With r2SCAN+rVV10 with PBEsol's Born charges and ε∞, we obtain for Hf-substituted perovskite SrTiO3 (1 Hf on Ti sites per 4 formula units) ((001) film clamped to the lattice of SrMoO3, space group P1, pseudocubic axes a ≤ b, single domain at 0 K and fixed strain) (remark: this method missed its lab check; for one orientation of the dopants; seems to include a switch that may be irreversible; the cell is polar, so this may be a frozen ferroelectric's response; r2SCAN+rVV10 missed a lab check of how strain shifts anatase's soft mode; omits the quantum motion that keeps real SrTiO3 non-polar) a field-induced polarization perpendicular to the film at 1 MV/cm, for the softer field polarity of 28.47 μC/cm2 and an electrostatic energy density stored at 1 MV/cm in the dielectrically softer direction along the film normal of 6.11 J/cm³.